Relaxed structures from a DFT study of these cases:
- the sublimation Ti2(C11H17)2F6(s) → Ti2(C11H17)2F6(g) (C11H17 has SMILES CCc1c(C)c(C)[c-](C)c1C); molecular crystal
- the sublimation 1/2 Ti2(C11H17)2F6(s) → TiC11F3H17(g) (C11H17 has SMILES CCc1c(C)c(C)[c-](C)c1C); molecular crystal
- solid Ti2(C11H17)2F6 (C11H17 has SMILES CCc1c(C)c(C)[c-](C)c1C); molecular crystal
- gaseous Ti2(C11H17)2F6 (C11H17 has SMILES CCc1c(C)c(C)[c-](C)c1C)
- gaseous TiC11F3H17, the monomer of Ti2(C11H17)2F6 (C11H17 has SMILES CCc1c(C)c(C)[c-](C)c1C)

They can include metastable forms, forms that only their symmetry keeps from distorting, and reference structures, such as a clean host or a free molecule. Many lattices were held, and may come from another functional.

The crystal (Ti2(C11H17)2F6), relaxed in rev-vdW-DF2 with the lattice free:
{"group": "P2_1/c", "cell": {"a": 16.296, "b": 17.095, "c": 23.022, "beta": 134.13}, "sites": [["C", "4e", 0.0381, 0.6719, 0.678], ["C", "4e", 0.0911, 0.7373, 0.4353], ["C", "4e", 0.1066, 0.5876, 0.3599], ["C", "4e", 0.1268, 0.6609, 0.7701], ["C", "4e", 0.1295, 0.125, 0.7675], ["C", "4e", 0.1328, 0.6577, 0.4725], ["C", "4e", 0.1398, 0.5908, 0.4389], ["C", "4e", 0.1585, 0.114, 0.3997], ["C", "4e", 0.1698, 0.2383, 0.511], ["C", "4e", 0.176, 0.6359, 0.5496], ["C", "4e", 0.18, 0.0963, 0.4729], ["C", "4e", 0.1836, 0.1516, 0.5213], ["C", "4e", 0.1867, 0.5276, 0.4949], ["C", "4e", 0.1906, 0.6901, 0.6072], ["C", "4e", 0.2046, 0.0205, 0.5084], ["C", "4e", 0.2064, 0.1098, 0.5847], ["C", "4e", 0.2093, 0.5557, 0.5634], ["C", "4e", 0.2106, 0.5538, 0.9774], ["C", "4e", 0.2111, 0.0531, 0.9858], ["C", "4e", 0.2114, 0.2, 0.2777], ["C", "4e", 0.2128, 0.1448, 0.6472], ["C", "4e", 0.2211, 0.0291, 0.5777], ["C", "4e", 0.2458, 0.1497, 0.8055], ["C", "4e", 0.246, 0.6617, 0.8051], ["C", "4e", 0.2538, 0.5331, 0.1366], ["C", "4e", 0.2565, 0.6889, 0.29], ["C", "4e", 0.2635, 0.5093, 0.6378], ["C", "4e", 0.2812, 0.227, 0.8081], ["C", "4e", 0.2976, 0.5128, 0.838], ["C", "4e", 0.2989, 0.7396, 0.652], ["C", "4e", 0.3039, 0.73, 0.8132], ["C", "4e", 0.3208, 0.5963, 0.8346], ["C", "4e", 0.3372, 0.0119, 0.8512], ["C", "4e", 0.3407, 0.0982, 0.8434], ["C", "4e", 0.3825, 0.53, 0.2135], ["C", "4e", 0.3976, 0.2232, 0.8468], ["C", "4e", 0.415, 0.7068, 0.8481], ["C", "4e", 0.4248, 0.6242, 0.8609], ["C", "4e", 0.4268, 0.1927, 0.2737], ["C", "4e", 0.4349, 0.1436, 0.8692], ["C", "4e", 0.4481, 0.6137, 0.5873], ["C", "4e", 0.4636, 0.2092, 0.3549], ["C", "4e", 0.4743, 0.0743, 0.6037], ["C", "4e", 0.4939, 0.2407, 0.1308], ["F", "4e", 0.0032, 0.0523, 0.9687], ["F", "4e", 0.0051, 0.5529, 0.9701], ["F", "4e", 0.042, 0.5338, 0.1422], ["F", "4e", 0.0483, 0.6544, 0.0725], ["F", "4e", 0.0763, 0.0313, 0.1549], ["F", "4e", 0.0828, 0.1496, 0.0836], ["F", "4e", 0.2643, 0.2065, 0.9268], ["F", "4e", 0.2932, 0.7031, 0.9421], ["F", "4e", 0.4202, 0.0944, 0.9952], ["F", "4e", 0.423, 0.1975, 0.4724], ["F", "4e", 0.4407, 0.7024, 0.4708], ["F", "4e", 0.4416, 0.5878, 0.9967], ["H", "4e", 0.0162, 0.7342, 0.3696], ["H", "4e", 0.0415, 0.6236, 0.6481], ["H", "4e", 0.0488, 0.174, 0.8466], ["H", "4e", 0.0516, 0.6373, 0.3208], ["H", "4e", 0.0527, 0.727, 0.6615], ["H", "4e", 0.0599, 0.5335, 0.3264], ["H", "4e", 0.0669, 0.728, 0.9617], ["H", "4e", 0.0805, 0.1014, 0.7062], ["H", "4e", 0.0813, 0.1743, 0.7622], ["H", "4e", 0.089, 0.2419, 0.9909], ["H", "4e", 0.1085, 0.0672, 0.3542], ["H", "4e", 0.1112, 0.6054, 0.7855], ["H", "4e", 0.1118, 0.1695, 0.3713], ["H", "4e", 0.116, 0.729, 0.5747], ["H", "4e", 0.118, 0.7077, 0.7984], ["H", "4e", 0.1336, 0.0782, 0.8024], ["H", "4e", 0.1415, 0.5574, 0.9109], ["H", "4e", 0.1432, 0.2058, 0.2767], ["H", "4e", 0.1587, 0.7311, 0.9447], ["H", "4e", 0.1637, 0.1997, 0.6256], ["H", "4e", 0.167, 0.0658, 0.923], ["H", "4e", 0.1712, 0.1859, 0.2158], ["H", "4e", 0.1734, 0.2411, 0.9677], ["H", "4e", 0.1795, 0.1043, 0.6638], ["H", "4e", 0.1836, 0.5901, 0.3702], ["H", "4e", 0.1849, 0.0976, 0.0047], ["H", "4e", 0.1964, 0.6802, 0.2966], ["H", "4e", 0.1968, 0.6569, 0.6512], ["H", "4e", 0.2034, 0.6053, 0.0022], ["H", "4e", 0.2066, 0.5248, 0.1545], ["H", "4e", 0.2086, 0.6766, 0.226], ["H", "4e", 0.2278, 0.507, 0.8352], ["H", "4e", 0.2304, 0.5914, 0.1086], ["H", "4e", 0.2394, 0.2329, 0.0696], ["H", "4e", 0.2395, 0.053, 0.124], ["H", "4e", 0.2404, 0.1199, 0.4164], ["H", "4e", 0.2408, 0.532, 0.6699], ["H", "4e", 0.2646, 0.1497, 0.3163], ["H", "4e", 0.2707, 0.0193, 0.2854], ["H", "4e", 0.2753, 0.515, 0.2905], ["H", "4e", 0.2922, 0.5583, 0.9937], ["H", "4e", 0.2953, 0.7279, 0.1089], ["H", "4e", 0.3021, 0.1583, 0.7029], ["H", "4e", 0.3035, 0.0607, 0.023], ["H", "4e", 0.309, 0.5025, 0.3817], ["H", "4e", 0.3093, 0.7178, 0.1926], ["H", "4e", 0.3248, 0.6452, 0.3279], ["H", "4e", 0.3354, 0.1774, 0.2262], ["H", "4e", 0.3577, 0.5117, 0.6803], ["H", "4e", 0.3743, 0.0157, 0.3937], ["H", "4e", 0.3756, 0.7021, 0.6885], ["H", "4e", 0.3817, 0.6576, 0.5452], ["H", "4e", 0.4011, 0.1096, 0.5821], ["H", "4e", 0.4061, 0.0269, 0.7442], ["H", "4e", 0.407, 0.5762, 0.2566], ["H", "4e", 0.408, 0.241, 0.5743], ["H", "4e", 0.4213, 0.5154, 0.3864], ["H", "4e", 0.4278, 0.5606, 0.5522], ["H", "4e", 0.433, 0.5379, 0.1984], ["H", "4e", 0.4408, 0.2445, 0.2529], ["H", "4e", 0.4412, 0.5986, 0.6305], ["H", "4e", 0.4439, 0.7213, 0.098], ["H", "4e", 0.4476, 0.0383, 0.5532], ["H", "4e", 0.4491, 0.1561, 0.3739], ["H", "4e", 0.4767, 0.1441, 0.2799], ["H", "4e", 0.4933, 0.6795, 0.3762], ["H", "4e", 0.4939, 0.2419, 0.1787], ["H", "4e", 0.496, 0.0333, 0.6499], ["Ti", "4e", 0.008, 0.5634, 0.4493], ["Ti", "4e", 0.0297, 0.0617, 0.461], ["Ti", "4e", 0.3887, 0.1864, 0.9421], ["Ti", "4e", 0.4053, 0.6813, 0.9443]]}

A free molecule (22 C, 6 F, 34 H and 2 Ti atoms), relaxed in rev-vdW-DF2:
64
pbc="F F F"
H 1.048 -3.906 2.988
H 2.676 -3.459 2.415
H 1.62 -4.479 1.404
H 3.054 4.051 -3.276
H 4.775 3.8 -2.888
H 3.74 4.752 -1.794
H -4.078 -3.391 -1.282
H -2.652 -3.41 -2.334
H -3.048 -4.841 -1.351
H -4.784 -2.712 0.672
H -4.264 -1.835 2.123
H -4.298 -3.615 2.125
H -2.302 2.181 -0.264
H -1.886 1.597 -1.894
H -2.131 3.328 -1.606
H -1.418 2.922 1.661
H -0.768 4.573 1.526
H 0.1 3.349 2.48
H 0.332 -4.521 -1.433
H 1.067 -2.899 -1.367
H -0.364 -3.186 -2.377
H -1.625 -2.615 3.936
H -2.422 -1.147 3.329
H -0.649 -1.223 3.407
H 0.494 2.537 -3.869
H -0.128 1.014 -3.191
H 1.618 1.229 -3.436
H 2.619 4.792 1.269
H 3.689 3.395 1.006
H 2.407 3.308 2.23
H 1.121 -1.52 2.143
H 1.69 -2.091 0.573
H 3.47 1.719 -2.353
H 4.147 2.413 -0.888
F -3.122 -0.072 0.688
F -2.394 -0.918 -1.737
F 1.792 0.943 1.814
F 2.531 0.021 -0.575
F -0.617 0.378 1.093
F 0.025 -0.393 -1.02
C 1.636 -3.626 2.1
C 3.766 3.872 -2.455
C -3.038 -3.737 -1.359
C -4.074 -2.727 1.51
C -1.715 2.404 -1.167
C -0.491 3.505 1.566
C 0.112 -3.439 -1.418
C -1.553 -1.807 3.187
C 0.695 1.741 -3.131
C 2.654 3.69 1.23
C 1.061 -2.363 1.436
C 3.407 2.592 -1.685
C -2.197 -3.217 -0.24
C -2.658 -2.767 1.036
C -0.264 2.592 -0.865
C 0.281 3.112 0.348
C -0.774 -3.097 -0.263
C -1.519 -2.369 1.802
C 0.819 2.316 -1.756
C 1.7 3.176 0.201
C -0.355 -2.58 1.002
C 2.034 2.677 -1.097
Ti -1.686 -0.917 -0.055
Ti 1.097 0.898 0.128

A free molecule (22 C, 6 F, 34 H and 2 Ti atoms), relaxed in rev-vdW-DF2:
64
pbc="F F F"
H 4.499 1.611 -1.445
H 4.57 -0.083 -1.998
H 4.977 0.327 -0.311
H -3.831 -3.674 -3.448
H -3.561 -2.898 -5.03
H -4.391 -2.01 -3.727
H 1.541 2.931 4.408
H 1.879 1.193 4.493
H 3.225 2.356 4.41
H 0.972 4.516 3.019
H 0.566 4.807 1.317
H 2.199 5.186 1.918
H -0.987 -3.619 1.575
H -2.695 -3.402 2.019
H -1.508 -2.126 2.385
H -2.389 -0.092 2.065
H -4.026 -0.07 1.386
H -2.817 1.088 0.801
H 4.104 -0.36 2.622
H 2.904 -1.21 1.616
H 2.468 -0.66 3.247
H 2.505 4.015 -1.216
H 0.772 3.962 -0.827
H 1.502 2.66 -1.789
H -2.209 -5.001 -0.94
H -0.546 -4.512 -0.527
H -1.094 -4.448 -2.213
H -4.216 0.554 -2.077
H -2.709 0.594 -3.023
H -2.79 1.412 -1.448
H 2.19 0.585 -1.622
H 2.667 -0.689 -0.496
H -1.425 -2.894 -3.707
H -1.979 -1.249 -3.978
F -0.876 2.717 1.263
F -0.219 0.847 3.05
F 0.094 -0.588 -2.551
F 0.824 -2.438 -0.776
F -0.348 0.943 -0.527
F 0.27 -0.685 1.035
C 4.307 0.567 -1.15
C -3.58 -2.723 -3.944
C 2.207 2.139 4.041
C 1.364 4.469 1.993
C -1.798 -2.88 1.64
C -2.957 0.049 1.134
C 3.037 -0.397 2.343
C 1.673 3.342 -0.946
C -1.406 -4.281 -1.173
C -3.115 0.52 -2.004
C 2.834 0.37 -0.754
C -2.228 -2.183 -3.452
C 2.203 2.058 2.55
C 1.827 3.094 1.639
C -2.075 -2.258 0.309
C -2.57 -0.937 0.081
C 2.592 0.917 1.784
C 1.985 2.592 0.31
C -1.884 -2.882 -0.96
C -2.667 -0.737 -1.329
C 2.465 1.25 0.4
C -2.243 -1.94 -1.975
Ti 0.294 1.321 1.365
Ti -0.375 -1.066 -0.856

A free molecule (22 C, 6 F, 34 H and 2 Ti atoms), relaxed in rev-vdW-DF2:
64
pbc="F F F"
H 2.343 2.452 -4.093
H 1.122 3.661 -3.614
H 0.633 2.197 -4.505
H -3.318 2.424 4.828
H -2.756 4.106 4.652
H -1.614 2.826 5.135
H 0.887 -4.007 -2.765
H -0.652 -3.182 -3.086
H 0.529 -3.395 -4.399
H 3.106 -3.68 -2.372
H 4.309 -2.436 -1.965
H 3.964 -2.816 -3.668
H -3.303 -2.19 1.368
H -2.711 -2.81 2.926
H -1.663 -2.866 1.488
H 0.462 -2.408 2.039
H 0.716 -1.952 3.733
H 1.571 -1.076 2.449
H -1.268 -0.399 -4.232
H -1.41 0.584 -2.757
H -1.698 -1.159 -2.681
H 4.545 0.494 -3.03
H 4.5 -0.19 -1.386
H 3.781 1.402 -1.704
H -4.666 -0.022 3.127
H -4.453 -0.17 1.365
H -4.453 1.433 2.124
H 1.015 1.544 4.309
H 0.701 2.642 2.944
H 1.667 1.171 2.696
H 1.759 2.269 -1.622
H 0.073 2.027 -2.036
H -3.015 3.052 2.385
H -1.331 3.451 2.686
F 2.858 -1.115 0.19
F 1.095 -2.988 -0.432
F -0.931 2.366 0.343
F -2.694 0.492 -0.29
F 0.852 0.51 0.269
F -0.701 -1.148 -0.301
C 1.312 2.583 -3.729
C -2.479 3.053 4.492
C 0.421 -3.182 -3.322
C 3.508 -2.701 -2.669
C -2.415 -2.262 2.014
C 0.613 -1.549 2.709
C -1.07 -0.386 -3.146
C 3.928 0.396 -2.12
C -4.132 0.391 2.254
C 0.797 1.584 3.227
C 1.098 1.847 -2.396
C -2.149 2.791 3.014
C 1.054 -1.872 -2.982
C 2.439 -1.656 -2.697
C -1.886 -0.908 2.363
C -0.525 -0.583 2.653
C 0.384 -0.617 -2.886
C 2.625 -0.261 -2.44
C -2.655 0.292 2.456
C -0.448 0.819 2.91
C 1.354 0.379 -2.542
C -1.765 1.363 2.786
Ti 1.286 -1.199 -0.731
Ti -1.145 0.585 0.664

A free molecule (11 C, 3 F, 17 H and 1 Ti atoms), relaxed in rev-vdW-DF2:
32
pbc="F F F"
H -0.772 -3.045 1.519
H -2.414 -2.87 2.19
H -1.098 -1.81 2.755
H 2.15 2.787 -0.404
H 1.353 2.985 1.168
H 2.797 1.958 1.032
H 2.685 1.193 -2.014
H 2.083 -0.31 -2.752
H 3.253 -0.38 -1.419
H -0.455 0.965 3.044
H -1.897 1.29 2.054
H -0.56 2.456 2.086
H 0.941 -2.796 -1.407
H 0.222 -1.794 -2.689
H -0.823 -2.599 -1.503
H -2.305 -1.83 -0.091
H -2.631 -0.603 1.129
F -1.051 0.37 -2.882
F -0.092 2.794 -1.666
F -2.462 1.514 -0.636
C -1.518 -2.316 1.872
C 1.868 2.262 0.521
C 2.369 0.161 -1.801
C -0.802 1.384 2.083
C 0.135 -2.077 -1.63
C -1.86 -1.303 0.769
C 1.016 1.069 0.235
C 1.251 0.118 -0.807
C -0.164 0.671 0.933
C 0.236 -0.885 -0.734
C -0.649 -0.535 0.33
Ti -0.806 1.177 -1.283

A free molecule (11 C, 3 F, 17 H and 1 Ti atoms), relaxed in rev-vdW-DF2:
32
pbc="F F F"
H -0.921 -2.9 1.694
H -2.581 -2.637 2.287
H -1.256 -1.581 2.838
H 2.216 2.69 -0.612
H 1.35 3.087 0.89
H 2.784 2.04 0.941
H 3.385 -0.327 -1.111
H 2.663 0.931 -2.137
H 2.333 -0.786 -2.466
H -0.489 1.288 2.923
H -1.932 1.485 1.9
H -0.613 2.663 1.803
H 0.614 -3.059 -0.844
H 0.612 -2.164 -2.38
H -0.919 -2.504 -1.558
H -2.355 -1.745 -0.047
H -2.687 -0.436 1.087
F -1.512 -0.062 -2.611
F 0.307 2.168 -2.412
F -2.054 2.077 -0.758
C -1.657 -2.13 1.972
C 1.882 2.287 0.356
C 2.474 -0.046 -1.666
C -0.839 1.594 1.922
C 0.132 -2.232 -1.393
C -1.926 -1.178 0.795
C 1.025 1.075 0.173
C 1.295 0.012 -0.748
C -0.185 0.766 0.863
C 0.252 -0.953 -0.628
C -0.675 -0.478 0.354
Ti -0.723 1.053 -1.426

A free molecule (11 C, 3 F, 17 H and 1 Ti atoms), relaxed in rev-vdW-DF2:
32
pbc="F F F"
H -1.402 -2.869 -1.363
H -2.317 -2.369 -2.807
H -2.774 -1.751 -1.199
H 0.641 2.038 2.855
H -0.777 2.71 2.017
H -0.972 1.36 3.154
H 1.62 -0.988 3.015
H 2.379 0.559 2.57
H 2.856 -0.932 1.739
H -2.995 1.205 0.535
H -2.555 1.342 -1.182
H -1.989 2.562 -0.024
H 1.251 -2.959 -0.292
H 2.657 -1.878 -0.236
H 1.659 -1.953 -1.701
H -0.144 -1.113 -2.7
H -1.505 -0.01 -2.534
F 1.741 0.801 -2.246
F 2.693 1.803 0.283
F 0.338 2.944 -0.909
C -1.922 -2.024 -1.84
C -0.312 1.779 2.373
C 2.002 -0.392 2.168
C -2.185 1.488 -0.158
C 1.625 -1.968 -0.603
C -0.971 -0.831 -2.029
C -0.122 0.799 1.259
C 0.923 -0.171 1.158
C -0.961 0.672 0.109
C 0.748 -0.878 -0.07
C -0.417 -0.354 -0.721
Ti 1.188 1.373 -0.621
